Computed values

compound, symmetry, case, functional, remark, result
Rh1 Si1, "Pnma, no. 62", "one Cl atom captured by the Si monovacancy, Cl adjacent to 6 Rh and 2 Si", r2SCAN meta-GGA, "rough, from a coarse k-mesh", relaxation volume 5.8 Å³
CuAu-I ordered In₀.₅Ga₀.₅As, "P4̄m2, no. 115", "S atom occupying an As lattice site, alloy with ordered site occupancies, energetically preferred defect structure taken separately for each charge", r2SCAN meta-GGA, not checked against measurements, "relaxation volume (charge +1, Fermi level at the valence band top) -1.4 Å³; relaxation volume (charge +1, Fermi level at the conduction band bottom) 14.0 Å³; slope of the formation energy with tensile biaxial strain in the (001) plane (charge +1, Fermi level at the valence band top) -29 meV/%; slope of the formation energy with tensile strain under uniaxial stress along [100] of the tetragonal cell (charge +1, Fermi level at the valence band top, minimum over orientations) -20 meV/%; slope of the formation energy with tensile strain under uniaxial stress along [100] of the tetragonal cell (charge +1, Fermi level at the valence band top, maximum over orientations) -9 meV/%"
monoclinic HfO₂, -, "In atom occupying a Hf lattice site paired with the Cu interstitial, global-minimum configuration found for each charge state", DD-r2SCAN, not checked against measurements, "relaxation volume (charge +1, Fermi level at the valence band top) 8.6 Å³; relaxation volume (charge +1, Fermi level at the conduction band bottom) 9.8 Å³"
cubic diamond (C), -, "Be at a substitutional site paired with O at a substitutional site, global-minimum configuration found for each charge state", HSE06 hybrid DFT, -, "relaxation volume (charge -2, Fermi level at the valence band top) 6.1 Å³; relaxation volume (charge -2, Fermi level at the conduction band bottom) 4.4 Å³; slope of the formation energy with tensile biaxial strain in the (001) plane (charge -2, Fermi level at the valence band top, minimum over orientations) -359 meV/%; slope of the formation energy with tensile biaxial strain in the (001) plane (charge -2, Fermi level at the valence band top, maximum over orientations) -232 meV/%; slope of the formation energy with tensile strain under uniaxial stress along [110] (charge -2, Fermi level at the valence band top, minimum over orientations) -297 meV/%; slope of the formation energy with tensile strain under uniaxial stress along [110] (charge -2, Fermi level at the valence band top, maximum over orientations) -50 meV/%"
zinc-blende InP, "F4̄3m, no. 216", "Cd atom occupying an In lattice site paired with a P vacancy defect, global-minimum configuration found for each charge state", HSE06 hybrid DFT, -, "relaxation volume (charge 0) -9.9 Å³; slope of the formation energy with tensile biaxial strain in the (001) plane (charge 0, minimum over orientations) 19 meV/%; slope of the formation energy with tensile biaxial strain in the (001) plane (charge 0, maximum over orientations) 81 meV/%; slope of the formation energy with tensile strain under uniaxial stress along [110] (charge 0, minimum over orientations) 3 meV/%; slope of the formation energy with tensile strain under uniaxial stress along [110] (charge 0, maximum over orientations) 77 meV/%"
wurtzite ZnO, "P6₃mc, no. 186", "Ag atom occupying a Zn lattice site, global-minimum configuration found for each charge state", HSE06 hybrid DFT, not checked against measurements, "relaxation volume (charge -1, Fermi level at the valence band top) 7.5 Å³; relaxation volume (charge -1, Fermi level at the conduction band bottom) 4.9 Å³; slope of the formation energy with tensile biaxial strain in the (001) plane (charge -1, Fermi level at the valence band top) -60 meV/%; slope of the formation energy with tensile strain under uniaxial stress along [100] (charge -1, Fermi level at the valence band top) -17 meV/%"
α-W, -, "Ga–vacancy pair, in the lowest-energy configuration along its migration path", DFT (PBEsol), this method missed its lab check, relaxation volume -6.5 Å³
cubic Y2O3, Ia-3, "Si on Y's site next to Zr on Y's site, in its lowest form at each charge", HSE06 hybrid DFT, the pair may not be bound; not checked against measurements, "relaxation volume (charge +2, Fermi level at the valence band top) -18.4 Å³; relaxation volume (charge +2, Fermi level at the conduction band bottom) -9.1 Å³; slope of the formation energy with tensile biaxial strain in the (001) plane (charge +2, Fermi level at the valence band top, minimum over orientations) 126 meV/%; slope of the formation energy with tensile biaxial strain in the (001) plane (charge +2, Fermi level at the valence band top, maximum over orientations) 200 meV/%; slope of the formation energy with tensile strain under uniaxial stress along [110] (charge +2, Fermi level at the valence band top, minimum over orientations) 21 meV/%; slope of the formation energy with tensile strain under uniaxial stress along [110] (charge +2, Fermi level at the valence band top, maximum over orientations) 96 meV/%"
α-CaF₂, -, "Na atom occupying a Ca lattice site paired with a F vacancy defect, global-minimum configuration found for each charge state", DD-r2SCAN, not checked against measurements, "relaxation volume (charge +1, Fermi level at the valence band top) 0.8 Å³; relaxation volume (charge +1, Fermi level at the conduction band bottom) 12.1 Å³"
monoclinic ZrO₂, "P2₁/c, no. 14", "Sc atom occupying a Zr lattice site paired with a Sc atom occupying a Zr lattice site, global-minimum configuration found for each charge state", r2SCAN meta-GGA, the pair may not be bound; not checked against measurements, "relaxation volume (charge -2, Fermi level at the valence band top) 1.3 Å³; relaxation volume (charge -2, Fermi level at the conduction band bottom) 1.1 Å³; slope of the formation energy with tensile biaxial strain in the (001) plane (charge -2, Fermi level at the valence band top) -53 meV/%; slope of the formation energy with tensile strain under uniaxial stress along [100] (charge -2, Fermi level at the valence band top) -79 meV/%"
4H-SiC, -, "Re atom occupying a Si lattice site, global-minimum configuration found for each charge state", HSE06 hybrid DFT, not checked against measurements, "relaxation volume (charge 0) 6.6 Å³; slope of the formation energy with tensile biaxial strain in the (001) plane (charge 0) -175 meV/%; slope of the formation energy with tensile strain under uniaxial stress along [100] (charge 0, minimum over orientations) -77 meV/%; slope of the formation energy with tensile strain under uniaxial stress along [100] (charge 0, maximum over orientations) -53 meV/%"
rutile GeO2, P42/mnm, "Cr on Ge's site, in its lowest form at each charge", r2SCAN meta-GGA, not checked against measurements, "relaxation volume (charge -1, Fermi level at the valence band top) 3.2 Å³; relaxation volume (charge -1, Fermi level at the conduction band bottom) -5.0 Å³"
α-Al₂O₃, -, "Hf atom occupying an Al lattice site paired with a Si atom occupying an Al lattice site, global-minimum configuration found for each charge state", HSE06 hybrid DFT, the pair may not be bound; not checked against measurements, "relaxation volume (charge +2, Fermi level at the valence band top) 8.7 Å³; relaxation volume (charge +2, Fermi level at the conduction band bottom) 25.1 Å³; slope of the formation energy with tensile biaxial strain in the (001) plane (charge +2, Fermi level at the valence band top) -70 meV/%; slope of the formation energy with tensile strain under uniaxial stress along [100] (charge +2, Fermi level at the valence band top, minimum over orientations) -42 meV/%; slope of the formation energy with tensile strain under uniaxial stress along [100] (charge +2, Fermi level at the valence band top, maximum over orientations) -12 meV/%"
2H-AlN, -, "Ti atom occupying an Al lattice site paired with a Zr atom occupying an Al lattice site, global-minimum configuration found for each charge state", r2SCAN meta-GGA, not checked against measurements, "relaxation volume (charge 0) 13.0 Å³; slope of the formation energy with tensile biaxial strain in the (001) plane (charge 0) -429 meV/%; slope of the formation energy with tensile strain under uniaxial stress along [100] (charge 0, minimum over orientations) -155 meV/%; slope of the formation energy with tensile strain under uniaxial stress along [100] (charge 0, maximum over orientations) -152 meV/%"
zinc-blende ZnS, "F4̄3m, no. 216", "Ag atom occupying a Zn lattice site paired with the H interstitial, global-minimum configuration found for each charge state", r2SCAN meta-GGA, not checked against measurements, "relaxation volume (charge +1, Fermi level at the valence band top) 16.8 Å³; relaxation volume (charge +1, Fermi level at the conduction band bottom) 26.2 Å³; slope of the formation energy with tensile biaxial strain in the (001) plane (charge +1, Fermi level at the valence band top, minimum over orientations) -92 meV/%; slope of the formation energy with tensile biaxial strain in the (001) plane (charge +1, Fermi level at the valence band top, maximum over orientations) -54 meV/%; slope of the formation energy with tensile strain under uniaxial stress along [110] (charge +1, Fermi level at the valence band top, minimum over orientations) -62 meV/%; slope of the formation energy with tensile strain under uniaxial stress along [110] (charge +1, Fermi level at the valence band top, maximum over orientations) -13 meV/%"
rock-salt TaC, "Fm3̄m, no. 225", P atom occupying a Ta lattice site, RPBE, not checked against measurements, relaxation volume -3.1 Å³; slope of the formation energy with tensile biaxial strain in the (001) plane 99 meV/%; slope of the formation energy with tensile strain under uniaxial stress along [100] 42 meV/%
Al3 Ru2, "I4/mmm, no. 139", "He interstitial, most stable position, He coordination: 2 Ru", r2SCAN meta-GGA, "rough, from a coarse k-mesh", relaxation volume 9.3 Å³
Al1 Os1, "Pm3̄m, no. 221", "I interstitial, minimum-energy configuration, I_Al plus kicked-out Al, I coordination 8 Os + 7 Al, off-lattice host Al", r2SCAN meta-GGA, "rough, from a coarse k-mesh", relaxation volume 29.6 Å³
diamond cubic Si, -, "Pt at a substitutional site paired with the O interstitial, global-minimum configuration found for each charge state", DD-r2SCAN, -, "relaxation volume (charge +1, Fermi level at the valence band top) 10.7 Å³; relaxation volume (charge +1, Fermi level at the conduction band bottom) 8.0 Å³; slope of the formation energy with tensile biaxial strain in the (001) plane (charge +1, Fermi level at the valence band top, minimum over orientations) -116 meV/%; slope of the formation energy with tensile biaxial strain in the (001) plane (charge +1, Fermi level at the valence band top, maximum over orientations) -19 meV/%; slope of the formation energy with tensile strain under uniaxial stress along [110] (charge +1, Fermi level at the valence band top, minimum over orientations) -119 meV/%; slope of the formation energy with tensile strain under uniaxial stress along [110] (charge +1, Fermi level at the valence band top, maximum over orientations) 45 meV/%"
zircon-type HfSiO₄, -, "Sc atom occupying a Hf lattice site, global-minimum configuration found for each charge state", HSE06 hybrid DFT, not checked against measurements, "relaxation volume (charge -1, Fermi level at the valence band top) 1.4 Å³; relaxation volume (charge -1, Fermi level at the conduction band bottom) -2.6 Å³; slope of the formation energy with tensile biaxial strain in the (001) plane (charge -1, Fermi level at the valence band top) -13 meV/%; slope of the formation energy with tensile strain under uniaxial stress along [100] (charge -1, Fermi level at the valence band top) -6 meV/%"
bixbyite In₂O₃, -, "C atom occupying an O lattice site paired with a Ga atom occupying an In lattice site, global-minimum configuration found for each charge state", HSE06 hybrid DFT, not checked against measurements, "relaxation volume (charge +3, Fermi level at the valence band top) 15.9 Å³; relaxation volume (charge +3, Fermi level at the conduction band bottom) 33.7 Å³"
β-Ga₂O₃, -, "Ti atom occupying a Ga lattice site paired with a Zn atom occupying a Ga lattice site, global-minimum configuration found for each charge state", DD-r2SCAN, not checked against measurements, "relaxation volume (charge -1, Fermi level at the valence band top) 6.5 Å³; relaxation volume (charge -1, Fermi level at the conduction band bottom) -0.6 Å³"
C1 W2, "P3̄1m, no. 162", "one Cl atom captured by the W monovacancy, Cl surrounded by 3 W and 5 C, with matrix C pushed off the regular sites", r2SCAN meta-GGA, "rough, from a coarse k-mesh", relaxation volume 3.6 Å³
B3 AlAs, -, "Br interstitial, in the lowest-energy configuration along its migration path", DFT (PBEsol), not checked against measurements, "relaxation volume (charge +1, Fermi level at the valence band top) 24.8 Å³; relaxation volume (charge +1, Fermi level at the conduction band bottom) 21.1 Å³"